AlGa2InLi4O8 in C2, no. 5
functional: GGA-PBE
volumetric mass density: 3.807 g cm⁻³
average nearest-neighbour interatomic distance: 1.878 Å
unit cell dimension a: 7.635 Å
b-axis lattice constant: 7.685 Å
lattice parameter c: 6.498 Å
β angle of the conventional unit cell: 90.56 deg

In7Mo in Im-3m, no. 229
functional: GGA-PBE
remark: not the ground state
volumetric mass density: 7.683 g cm⁻³
average nearest-neighbour interatomic distance: 3.161 Å
unit cell dimension a: 7.299 Å
avg. distance from Mo to its 8 NNs: 3.161 Å
avg. distance from In to its 8 NNs: 3.161 Å

NbSSe in Cm, no. 8
functional: PBE+D3(BJ)
volumetric mass density: 5.641 g cm⁻³
average nearest-neighbour interatomic distance: 2.500 Å
unit cell dimension a: 24.96 Å
b-axis lattice constant: 3.369 Å
lattice parameter c: 5.826 Å
β angle of the conventional unit cell: 101.4 deg

As2NbP4Ta5 in Cm, no. 8
functional: GGA-PBEsol
volumetric mass density: 10.99 g cm⁻³
average nearest-neighbour interatomic distance: 2.523 Å
unit cell dimension a: 11.86 Å
b-axis lattice constant: 3.352 Å
lattice parameter c: 10.07 Å
β angle of the conventional unit cell: 106.3 deg

CaLi2Nb2O7 in Cmcm, no. 63
functional: GGA-PBEsol
volumetric mass density: 4.273 g cm⁻³
average nearest-neighbour interatomic distance: 1.975 Å
unit cell dimension a: 17.98 Å
b-axis lattice constant: 5.505 Å
lattice parameter c: 5.523 Å
avg. distance from Ca to its 12 NNs: 2.716 Å

In3GaPAs2Sb in Pm
functional: GGA-PBEsol
volumetric mass density: 5.412 g cm⁻³
average nearest-neighbour interatomic distance: 2.534 Å
unit cell dimension a: 6.026 Å
b-axis lattice constant: 4.259 Å
lattice parameter c: 8.570 Å
β angle of the conventional unit cell: 90.16 deg

AgAu4In5 in Pm
functional: r²SCAN
volumetric mass density: 11.21 g cm⁻³
average nearest-neighbour interatomic distance: 2.794 Å
unit cell dimension a: 6.837 Å
b-axis lattice constant: 4.030 Å
lattice parameter c: 8.314 Å
β angle of the conventional unit cell: 108.1 deg

ordered Si0.375Ge0.625 in P-43m, no. 215
functional: GGA-PBE
volumetric mass density: 4.124 g cm⁻³
average nearest-neighbour interatomic distance: 2.441 Å
unit cell dimension a: 5.648 Å
avg. distance from Si to its 4 NNs: 2.436 Å
avg. distance from Ge to its 4 NNs: 2.452 Å

As2Ga2In2PSb in Pm, no. 6
functional: GGA-PBEsol
volumetric mass density: 5.333 g cm⁻³
average nearest-neighbour interatomic distance: 2.505 Å
unit cell dimension a: 7.294 Å
b-axis lattice constant: 4.167 Å
lattice parameter c: 7.305 Å
β angle of the conventional unit cell: 109.6 deg

SeTe in P2, no. 3
functional: r2SCAN+D3(BJ)
volumetric mass density: 5.531 g cm⁻³
average nearest-neighbour interatomic distance: 2.542 Å
avg. distance from Te to its 2 NNs: 2.665 Å
avg. distance from Se to its 2 NNs: 2.546 Å

Ge4Pb3Pd8Sn in Cm, no. 8
functional: LDA
volumetric mass density: 11.10 g cm⁻³
average nearest-neighbour interatomic distance: 2.559 Å
unit cell dimension a: 12.54 Å
b-axis lattice constant: 7.088 Å
lattice parameter c: 8.911 Å
β angle of the conventional unit cell: 134.7 deg

PbZnO2 in P3121
functional: GGA-PBE
volumetric mass density: 7.826 g cm⁻³
average nearest-neighbour interatomic distance: 2.085 Å
unit cell dimension a: 5.812 Å
lattice parameter c: 6.628 Å
avg. distance from Pb to its 4 NNs: 2.503 Å

AlInN4ScY in P2/m, no. 10
functional: GGA-PBE
volumetric mass density: 5.784 g cm⁻³
average nearest-neighbour interatomic distance: 2.214 Å
unit cell dimension a: 5.477 Å
b-axis lattice constant: 3.266 Å
lattice parameter c: 5.640 Å
β angle of the conventional unit cell: 109.3 deg

BiGeScSe2Te2 in Pmm2, no. 25
functional: GGA-PBE
volumetric mass density: 5.806 g cm⁻³
average nearest-neighbour interatomic distance: 2.748 Å
unit cell dimension a: 5.820 Å
b-axis lattice constant: 5.920 Å
lattice parameter c: 12.28 Å
avg. distance from Sc to its 6 NNs: 2.890 Å

GaInN3Y in Cm, no. 8
functional: LDA
volumetric mass density: 6.113 g cm⁻³
average nearest-neighbour interatomic distance: 2.031 Å
unit cell dimension a: 6.019 Å
b-axis lattice constant: 10.45 Å
lattice parameter c: 5.452 Å
β angle of the conventional unit cell: 90.29 deg

scandium orthoaluminate in R32, no. 155
functional: GGA-PBE
volumetric mass density: 3.858 g cm⁻³
average nearest-neighbour interatomic distance: 1.973 Å
unit cell dimension a: 5.107 Å
lattice parameter c: 13.71 Å
avg. distance from Al to its 6 NNs: 1.971 Å
measured: ScAlO3 (perovskite, Pnma): density 4.28 g/cm³

CdMg7S4Se2Te2 in Pm, no. 6
functional: GGA-PBEsol
volumetric mass density: 3.278 g cm⁻³
average nearest-neighbour interatomic distance: 2.510 Å
unit cell dimension a: 6.801 Å
b-axis lattice constant: 4.214 Å
lattice parameter c: 14.57 Å
β angle of the conventional unit cell: 90.02 deg

C2GeRe4SiY2 in Amm2, no. 38
functional: GGA-PBEsol
volumetric mass density: 11.20 g cm⁻³
average nearest-neighbour interatomic distance: 2.195 Å
unit cell dimension a: 7.317 Å
b-axis lattice constant: 3.935 Å
lattice parameter c: 10.79 Å
avg. distance from Si to its 6 NNs: 2.464 Å

RuPt3Ni2 in C2/m
functional: GGA-PBEsol
volumetric mass density: 16.64 g cm⁻³
average nearest-neighbour interatomic distance: 2.619 Å
unit cell dimension a: 4.643 Å
b-axis lattice constant: 8.008 Å
lattice parameter c: 4.580 Å
β angle of the conventional unit cell: 109.6 deg

HfSn3Ge2Si2O16 in C2
functional: GGA-PBEsol
volumetric mass density: 6.829 g cm⁻³
average nearest-neighbour interatomic distance: 1.786 Å
unit cell dimension a: 6.731 Å
b-axis lattice constant: 10.65 Å
lattice parameter c: 6.731 Å
β angle of the conventional unit cell: 90.03 deg

ordered Ta0.5Nb1.5O5 in Pm, no. 6
functional: LDA
volumetric mass density: 4.410 g cm⁻³
average nearest-neighbour interatomic distance: 1.842 Å
unit cell dimension a: 5.594 Å
b-axis lattice constant: 3.514 Å
lattice parameter c: 11.87 Å
β angle of the conventional unit cell: 90.02 deg

Al4As5Ga4N2P in Cm, no. 8
functional: GGA-PBE
volumetric mass density: 4.386 g cm⁻³
average nearest-neighbour interatomic distance: 2.162 Å
unit cell dimension a: 10.65 Å
b-axis lattice constant: 7.635 Å
lattice parameter c: 7.643 Å
β angle of the conventional unit cell: 90.13 deg

Al3Ga2In3N8 in Cm, no. 8
functional: GGA-PBEsol
volumetric mass density: 5.628 g cm⁻³
average nearest-neighbour interatomic distance: 1.941 Å
unit cell dimension a: 10.72 Å
b-axis lattice constant: 6.563 Å
lattice parameter c: 7.797 Å
β angle of the conventional unit cell: 133.3 deg

Al3As2In3PSb3 in Cm, no. 8
functional: GGA-PBEsol
volumetric mass density: 4.827 g cm⁻³
average nearest-neighbour interatomic distance: 2.565 Å
unit cell dimension a: 15.99 Å
b-axis lattice constant: 4.259 Å
lattice parameter c: 10.21 Å
β angle of the conventional unit cell: 106.0 deg

AgH8Li2N4Na in C2, no. 5
functional: GGA-PBEsol
volumetric mass density: 2.256 g cm⁻³
average nearest-neighbour interatomic distance: 1.308 Å
unit cell dimension a: 7.751 Å
b-axis lattice constant: 10.18 Å
lattice parameter c: 5.370 Å
β angle of the conventional unit cell: 133.5 deg

Li3Cu2Cl5 in C2/m
functional: GGA-PBEsol
volumetric mass density: 2.826 g cm⁻³
average nearest-neighbour interatomic distance: 2.306 Å
unit cell dimension a: 12.86 Å
b-axis lattice constant: 3.954 Å
lattice parameter c: 8.999 Å
β angle of the conventional unit cell: 123.4 deg

strontium zirconium trioxide in Imma, no. 74
functional: GGA-PBE
volumetric mass density: 5.334 g cm⁻³
avg. distance from Zr to its 6 NNs: 2.105 Å
measured: SrZrO3 (Pnma): density 5.48 g/cm³

tetralithium silicate in Cmcm, no. 63
functional: GGA-PBE
volumetric mass density: 2.397 g cm⁻³
average nearest-neighbour interatomic distance: 1.789 Å
unit cell dimension a: 7.617 Å
b-axis lattice constant: 7.348 Å
lattice parameter c: 5.932 Å
avg. distance from Si to its 4 NNs: 1.661 Å
measured: Li4SiO4 (P21/m): density 2.39 g/cm³ (298 K)

BaSr in Pm-3m
functional: GGA-PBEsol
volumetric mass density: 3.394 g cm⁻³
average nearest-neighbour interatomic distance: 4.150 Å
avg. distance from Ba to its 8 NNs: 4.150 Å
avg. distance from Sr to its 8 NNs: 4.150 Å

AlCd2In3O8 in R-3m, no. 166
functional: GGA-PBEsol
volumetric mass density: 6.592 g cm⁻³
average nearest-neighbour interatomic distance: 2.063 Å
unit cell dimension a: 6.425 Å
lattice parameter c: 15.31 Å
avg. distance from Cd to its 4 NNs: 2.192 Å

MgZn4CdO6 in C2
functional: GGA-PBEsol
volumetric mass density: 5.476 g cm⁻³
average nearest-neighbour interatomic distance: 1.988 Å
unit cell dimension a: 10.37 Å
b-axis lattice constant: 4.633 Å
lattice parameter c: 6.573 Å
β angle of the conventional unit cell: 108.3 deg

BiSbSnTe4 in P2, no. 3
functional: GGA-PBE
volumetric mass density: 6.334 g cm⁻³
average nearest-neighbour interatomic distance: 2.969 Å
unit cell dimension a: 7.612 Å
b-axis lattice constant: 9.188 Å
lattice parameter c: 7.627 Å
β angle of the conventional unit cell: 109.4 deg